| Compound | Symmetry | Case | Theory | Remark | Result |
|---|---|---|---|---|---|
| Al2 As3 Ga2 Sb1 | #115 | - | PBEsol | - | hole effective mass mh* harmonically averaged over directions 0.128 mₑ; GH 37.16 GPa; Hill-averaged Young's modulus 93.63 GPa; C11 122.0 GPa; C12 24.89 GPa |
| Nb1 Se5 Ta1 | #1 | - | r²SCAN+D3(BJ)-ATM | doubtful: the gap is so narrow that the bands may be inverted | hole effective mass mh* harmonically averaged over directions 0.801 mₑ |
| Al2 As3 Ga1 In3 P3 | #8 | - | PBEsol | - | hole effective mass mh* harmonically averaged over directions 0.156 mₑ |
| Mg1 O2 Zn1 | #160 | +2.4% (0001) biaxial strain | r²SCAN | doubtful | hole effective mass mh* harmonically averaged over directions 0.777 mₑ |